First-principles data

PET-OMat-S (machine-learned potential) predicts that trigonal Al3As6BiGa2 in P3m1 has a C11 of 98.24 GPa, a C12 of 37.20 GPa, a C13 of 30.22 GPa, a C33 of 111.1 GPa and a C44 of -125.3 GPa. DFT-PBEsol gives CaAlAs in I4/mmm (remark: doubtful: the cell is unstable against strain in DFT) a C11 of 76.48 GPa, a C12 of 64.58 GPa, a C13 of 27.19 GPa, a C33 of 108.5 GPa and a C44 of 31.60 GPa. SevenNet-l3i5 (machine-learned potential) predicts that tetragonal AuMgPd in I4mm (remark: doubtful: the cell is unstable against strain in DFT) has a C11 of 85.81 GPa, a C12 of 94.61 GPa, a C13 of 90.60 GPa, a C33 of 137.3 GPa and a C44 of 38.26 GPa. PET-OMat-S (machine-learned potential) gives cubic InLaSnY in F-43m (remark: doubtful: the cell is unstable against strain in DFT) a C11 of 46.12 GPa, a C12 of 55.58 GPa and a C44 of 23.88 GPa. DFT-PBEsol predicts that rhombohedral Al4As4InN in R3m (remark: doubtful: the cell is unstable against strain in DFT) has a C11 of -330.8 GPa, a C12 of 499.3 GPa, a C13 of 46.84 GPa, a C33 of 157.9 GPa and a C44 of -5.32 GPa. MACE-MPA-0 (machine-learned potential) predicts that tetragonal AgGaGe5 in P4/mmm has a C11 of 63.72 GPa, a C12 of 56.14 GPa, a C13 of 56.37 GPa, a C33 of 67.01 GPa and a C44 of -7.71 GPa. SevenNet-0 (machine-learned potential) gives trigonal F6FeInPb in P3m1 (remark: doubtful: the cell is unstable against strain in DFT) a C11 of 51.08 GPa, a C12 of 21.11 GPa, a C13 of 10.04 GPa, a C33 of 20.32 GPa and a C44 of -6.29 GPa. PET-OMAD-S (machine-learned potential) gives Na2SnSTe2 in P3m1 a C11 of 41.73 GPa, a C12 of 33.85 GPa, a C13 of 21.01 GPa, a C33 of 52.21 GPa and a C44 of 18.85 GPa.